| formula | symmetry | system | method | remark | calculated energy band gap [eV] |
|---|---|---|---|---|---|
| Sr6LiMgPd6 | No. 12 | - | vdW-DF2 | - | 0.0 |
| (010)-oriented NbRuP surface | No. 62 | film 3.7 angstroms in thickness | hybrid DFT (HSE06) | - | 0.0 |
| (11-20)-oriented KBiSeTe surface | No. 160 | film 10.9 angstroms in thickness | HISS+SOC | - | 1.2 |
| (101)-oriented YbPb surface | No. 123 | film 13.8 angstroms in thickness | DFT (r2SCAN) | - | 0.0 |
| (100)-oriented LaPdNiSb2 surface | No. 129 | film 9.1 angstroms in thickness | hybrid DFT (HSE06) | - | 0.0 |
| La2Y2Al3Ga | No. 115 | - | DFT-PBEsol | - | 0.0 |
| CaZrP2 | - | thin (11-20)-oriented layer, ~9 Å thick, indexed on the ordered crystal's axes | DFT (r2SCAN) | doubtful: so small a gap may close between the k-points | 0.1 |
| (010)-oriented Mg8Au3Sn2 surface | No. 65 | film 20.5 angstroms in thickness | mBEEF | - | 0.0 |
| (11-20)-oriented K2PbSnAs2 surface | No. 156 | film 10.5 angstroms in thickness | DFT-PBEsol | - | 0.5 |
| (001)-oriented Ba4Bi2S surface | No. 12 | film 8.4 angstroms in thickness | HISS+SOC | - | 0.9 |
| (001)-oriented Zr4TaN4 surface | No. 87 | film 6.9 angstroms in thickness | hybrid DFT (HSE06) | - | 0.0 |
| (001)-oriented MgZr surface | No. 129 | film 9.5 angstroms in thickness | r²SCAN+SOC | - | 0.0 |
| (110)-oriented PdNiCu4 surface | No. 123 | film 9.4 angstroms in thickness | DFT-PBEsol | - | 0.0 |
| Na2TiF6 | P-31m | - | DFT (r2SCAN) | - | 5.5 |
| In2TeSe | P-3m1 | sheet, 1 layer | r²SCAN+rVV10 | - | 1.6 |
| YAu4 | C2/m | - | HISS | - | 0.0 |
| (11-20)-oriented LaZnAsN surface | No. 186 | film 6.0 angstroms in thickness | DFT (r2SCAN) | - | 0.0 |
| (100)-oriented Sr3AsSb surface | No. 59 | film 7.1 angstroms in thickness | hybrid DFT (HSE06) | - | 0.6 |
| Ra2PbTeO6 | No. 225 | - | MS-B86bl | - | 2.0 |
| Cs2RbTaS2Se2 | Fmm2 | - | hybrid DFT (HSE06) | - | 3.3 |
| lead(IV) sulfide | - | thin (010)-oriented layer, ~10 Å thick | hybrid DFT (HSE06) | - | 1.3 |
| (110)-oriented IrPtSi surface | No. 216 | film 9.9 angstroms in thickness | hybrid DFT (HSE06) | - | 0.0 |
| SrSc2S3O | Cmc21 | - | hybrid DFT (HSE06) | - | 1.9 |
| RbKScSbTe4 | No. 10 | - | DFT (r2SCAN) | - | 1.4 |
| HfZrV2Se8 | No. 12 | freestanding sheet, 2 layers thick | HSE06+D3(BJ) | - | 0.0 |
| HgIn4Sb4Se | No. 8 | - | N12 | - | 0.0 |
| (110)-oriented Nb6CP2 surface | No. 12 | film 12.7 angstroms in thickness | hybrid DFT (HSE06) | - | 0.0 |
| YRhBi2 | P4/nmm | - | PBEsol+DMFT | - | 0.0 |
| Sr2CuO2BrI | No. 107 | - | DFT (r2SCAN) | - | 0.0 |
| SrMgAg | - | thin (100)-oriented layer, thickness ≈ 8 Å, indices referred to the ordered cell, Au substituted for the outermost Ag | MGGAC | - | 0.0 |
| Nb2Rh | I4/mcm | (101) surface, 8.0 Å film | DFT (r2SCAN) | - | 0.0 |
| Fr4NaLi3Te4 | No. 121 | - | hybrid DFT (HSE06) | - | 2.6 |